DFT results

When the reactant complex of the gas-phase ligand exchange Cu(acac)2 + Al(CH3)3 → Cu(acac)(CH3) + Al(acac)(CH3)2 (doublet; acac: acetylacetonate) is calculated with ωB97X-D3(BJ), the interatomic distance R(Cu-O) for the bond cleaved during the reaction is 1.96 angstrom, the copper-oxygen bond order from Mayer analysis for the bond that the reaction breaks is 0.95, the interatomic distance R(Al-C) for the bond cleaved during the reaction is 2.00 angstrom, the aluminum-carbon bond order from Mayer analysis for the bond that the reaction breaks is 0.97, the Cu–C distance (bond formed in the reaction) is 2.70 angstrom and the MBO(Cu–C) for the bond formed during the reaction is 0.09.
When the gas-phase ligand exchange Cu(P(CH3)3)(acac) + SiH2Cl2 → Cu(P(CH3)3)Cl + SiH2ClOC(CH3)(CHC(CH3)(O)) (acac: acetylacetonate) is calculated with ωB97X-D3(BJ), the Cu–O bond distance (reacting bond, first reactant) is 1.99 angstrom, the Mayer bond order of the reacting Cu-O bond in the first reactant is 0.83, the Hirshfeld atomic charge on copper in reactant 1 is 0.29 e, the length of the reacting Si–Cl bond in the second reactant is 2.04 angstrom, the second-reactant Mayer bond order for the Si–Cl bond that undergoes reaction is 1.18 and the Hirshfeld charge on Si in the second reactant is 0.35 e.
When the product complex of the gas-phase protolysis Cu(hfac)(cod) + HI → Cu(cod)I + Hhfac (singlet; Hhfac: hexafluoroacetylacetone (enol), cod: 1,5-cyclooctadiene, hfac: hexafluoroacetylacetonate) is calculated with ωB97X-D3(BJ), the interatomic distance R(Cu-O) for the bond cleaved during the reaction is 2.24 angstrom, the copper-oxygen bond order from Mayer analysis for the bond that the reaction breaks is 0.13, the interatomic distance R(H-I) for the bond cleaved during the reaction is 2.57 angstrom, the hydrogen-iodine bond order from Mayer analysis for the bond that the reaction breaks is 0.17, the Cu–I distance (bond formed in the reaction) is 2.49 angstrom and the MBO(Cu–I) for the bond formed during the reaction is 0.77.
We ran ωB97X-D3(BJ) on the product complex of the gas-phase protolysis Cu(hfac)(cod) + HCl → Cu(cod)Cl + Hhfac (singlet; Hhfac: hexafluoroacetylacetone (enol), cod: 1,5-cyclooctadiene, hfac: hexafluoroacetylacetonate) and found that its interatomic distance R(Cu-O) for the bond cleaved during the reaction is 2.18 angstrom, its copper-oxygen bond order from Mayer analysis for the bond that the reaction breaks is 0.18, its interatomic distance R(H-Cl) for the bond cleaved during the reaction is 1.98 angstrom, its hydrogen-chlorine bond order from Mayer analysis for the bond that the reaction breaks is 0.23, its Cu–Cl distance (bond formed in the reaction) is 2.22 angstrom and its MBO(Cu–Cl) for the bond formed during the reaction is 0.68.